DFT results

Task: estimate the r2SCAN+rVV10 result for the reaction RuCp2 → Ru(C5H5)* + C5H5* (RuCp2 = bis(cyclopentadienyl)ruthenium) on a-TiO2 (4.1 OH/nm²) (cell footprint 1.46 nm²) (remark: one patch of a glass that a learned potential made; the product is barely a minimum).
Answer: length of the new Ru-O bond in the product 2.07 Å and length of the new C-Ti bond in the product 2.46 Å

Q: What does r2SCAN+rVV10 give for the reaction RuCpEt(CO)2 → Ru(C5H5)Et(CO)* + CO (RuCpEt(CO)2 = dicarbonyl(cyclopentadienyl)(ethyl)ruthenium) on a-Al2O3 (7.2 OH/nm²) (cell footprint 1.11 nm²) (remark: one patch of a glass that a learned potential made; the slab has a lower form)?
A: The length of the new Ru-O bond in the product is 2.19 Å.